Calculated properties

ScPtGe [Pnma], platinum-site zinc (Zn(Pt)), site fraction 1/8 by BEEF-vdW => density of states within about 0.4 eV of the Fermi level 0.458 states/eV per atom
HgMnO₃ [R3̄], neutral mercury-on-manganese antisite (Hg(Mn)), calculated in a cell of 40 atoms by HSE => calculated gap between filled and empty levels 1.154 eV, net spin moment of the cell 1 μB, largest spin moment on one atom 2.752 μB